DFT results

crystal	system	functional	average Rh–N(NH₃) bond distance [Å]	average Rh–OH₂ bond length [Å]	number of H-bonds donated to outer-shell waters	no. of H-bonds accepted from outer H₂O
aqueous-phase [Rh(NH₃)₃(H₂O)₃]3+	S = 0 state in an octahedral environment	B3LYP-D4/C-PCM with 12 explicit outer waters	2.040	2.107	12	2